DFT results

r2SCAN run on ScMgIr4Ga2 (space group P4/mmm) finished: interband imaginary permittivity ε″ at 0.5 eV = 21, interband imaginary permittivity ε″ at 0.75 eV = 8.9, interband imaginary permittivity ε″ at 1 eV = 17, interband imaginary permittivity ε″ at 1.25 eV = 19, interband imaginary permittivity ε″ at 1.5 eV = 18, interband imaginary permittivity ε″ at 2 eV = 17
r2SCAN run on Zr4CuGe (space group I422) finished: interband imaginary permittivity ε″ at 3 eV = 12, interband imaginary permittivity ε″ at 5 eV = 8.6
r2SCAN run on Ti8ON7 (space group Fm-3m) finished: interband imaginary permittivity ε″ at 3 eV = 2.8, interband imaginary permittivity ε″ at 5 eV = 5.4
r2SCAN run on Hf3Mo3As2P (space group P-62m) finished: interband imaginary permittivity ε″ at 3 eV = 23, interband imaginary permittivity ε″ at 5 eV = 11
r2SCAN run on LaIr2Zn2B (space group P4/mmm) finished: interband imaginary permittivity ε″ at 3 eV = 13, interband imaginary permittivity ε″ at 5 eV = 8.1
r2SCAN run on SrNi4As2 (space group Cmmm) finished: interband imaginary permittivity ε″ at 0.5 eV = 45, interband imaginary permittivity ε″ at 0.75 eV = 34, interband imaginary permittivity ε″ at 1 eV = 27, interband imaginary permittivity ε″ at 1.25 eV = 23, interband imaginary permittivity ε″ at 1.5 eV = 19, interband imaginary permittivity ε″ at 2 eV = 15
r2SCAN run on LaRhIrSnP (space group P4/nmm) finished: interband imaginary permittivity ε″ at 3 eV = 15, interband imaginary permittivity ε″ at 5 eV = 11
r2SCAN run on Ba2Ca2Mg15 (space group R-3m) finished: interband imaginary permittivity ε″ at 0.5 eV = 108, interband imaginary permittivity ε″ at 0.75 eV = 69, interband imaginary permittivity ε″ at 1 eV = 50, interband imaginary permittivity ε″ at 1.25 eV = 33, interband imaginary permittivity ε″ at 1.5 eV = 22, interband imaginary permittivity ε″ at 2 eV = 10
r2SCAN run on CaY3Pd12 (space group P4/mmm) finished: interband imaginary permittivity ε″ at 3 eV = 20, interband imaginary permittivity ε″ at 5 eV = 9.5
r2SCAN run on LaIrCN (space group P4/nmm) finished: interband imaginary permittivity ε″ at 0.5 eV = 4.6, interband imaginary permittivity ε″ at 0.75 eV = 4.9, interband imaginary permittivity ε″ at 1 eV = 5.5, interband imaginary permittivity ε″ at 1.25 eV = 4.7, interband imaginary permittivity ε″ at 1.5 eV = 4.3, interband imaginary permittivity ε″ at 2 eV = 4.4
r2SCAN run on CoPtAl2 (space group P4/mmm) finished: interband imaginary permittivity ε″ at 0.5 eV = 22, interband imaginary permittivity ε″ at 0.75 eV = 18, interband imaginary permittivity ε″ at 1 eV = 16, interband imaginary permittivity ε″ at 1.25 eV = 10, interband imaginary permittivity ε″ at 1.5 eV = 8.4, interband imaginary permittivity ε″ at 2 eV = 9.1
r2SCAN run on Pd6GaAl (space group P4/mmm) finished: interband imaginary permittivity ε″ at 3 eV = 14, interband imaginary permittivity ε″ at 5 eV = 6.0
r2SCAN run on TiNb4Mo (space group P-3m1) finished: interband imaginary permittivity ε″ at 3 eV = 18, interband imaginary permittivity ε″ at 5 eV = 17
r2SCAN run on HfZn2Ga (space group P4/mmm) finished: interband imaginary permittivity ε″ at 3 eV = 20, interband imaginary permittivity ε″ at 5 eV = 11
r2SCAN run on AgZn15 (space group P-6m2) finished: interband imaginary permittivity ε″ at 3 eV = 13, interband imaginary permittivity ε″ at 5 eV = 1.7
r2SCAN+rVV10 run on LaZnBi2 (space group I4/mmm) finished: interband imaginary permittivity ε″ at 0.5 eV = 39, interband imaginary permittivity ε″ at 0.75 eV = 27, interband imaginary permittivity ε″ at 1 eV = 30, interband imaginary permittivity ε″ at 1.25 eV = 29, interband imaginary permittivity ε″ at 1.5 eV = 23, interband imaginary permittivity ε″ at 2 eV = 24
r2SCAN run on Ti2W2C3 (space group C2/m) finished: interband imaginary permittivity ε″ at 3 eV = 17, interband imaginary permittivity ε″ at 5 eV = 12
r2SCAN run on BaMg6In6 (space group Immm) finished: interband imaginary permittivity ε″ at 3 eV = 10, interband imaginary permittivity ε″ at 5 eV = 1.9
r2SCAN+rVV10 run on KLiAg2Cl6 (space group P1) finished: interband imaginary permittivity ε″ at 0.5 eV = 28, interband imaginary permittivity ε″ at 0.75 eV = 5.5, interband imaginary permittivity ε″ at 1 eV = 3.6, interband imaginary permittivity ε″ at 1.25 eV = 7.2, interband imaginary permittivity ε″ at 1.5 eV = 3.8, interband imaginary permittivity ε″ at 2 eV = 2.5
r2SCAN run on MgAu6 (space group P4/mmm) finished: interband imaginary permittivity ε″ at 0.5 eV = 51, interband imaginary permittivity ε″ at 0.75 eV = 23, interband imaginary permittivity ε″ at 1 eV = 25, interband imaginary permittivity ε″ at 1.25 eV = 29, interband imaginary permittivity ε″ at 1.5 eV = 27, interband imaginary permittivity ε″ at 2 eV = 9.2
r2SCAN run on Zr5O2 (space group C2/c) finished: interband imaginary permittivity ε″ at 3 eV = 15, interband imaginary permittivity ε″ at 5 eV = 8.5
r2SCAN run on Zr2Pd4GaAl (space group P-3m1) finished: interband imaginary permittivity ε″ at 0.5 eV = 27, interband imaginary permittivity ε″ at 0.75 eV = 31, interband imaginary permittivity ε″ at 1 eV = 21, interband imaginary permittivity ε″ at 1.25 eV = 13, interband imaginary permittivity ε″ at 1.5 eV = 11, interband imaginary permittivity ε″ at 2 eV = 10
r2SCAN run on Eu4N2HBr (space group R-3m) finished: interband imaginary permittivity ε″ at 3 eV = 3.1, interband imaginary permittivity ε″ at 5 eV = 4.5
r2SCAN run on Sr2Au4Sn3Bi (space group P-4m2) finished: interband imaginary permittivity ε″ at 3 eV = 12, interband imaginary permittivity ε″ at 5 eV = 6.0